- monoclinic HfO2 in #14, Zr_Hf, charge 0: r2SCAN Hf Bader charge averaged over 4 atoms located 3.4 Å from the center of the defect 2.65 e, Q_Hf (Bader, single atom at r = 3.5 Å from the defect centre) 2.65 e, Q_Hf (Bader, single atom at r = 3.6 Å from the defect centre) 2.65 e, Q_O (Bader, single atom at r = 3.6 Å from the defect centre) -1.29 e, Q_Hf (Bader, single atom at r = 4.0 Å from the defect centre) 2.65 e, O Bader charge averaged over 2 atoms located 5.4 Å from the center of the defect -1.35 e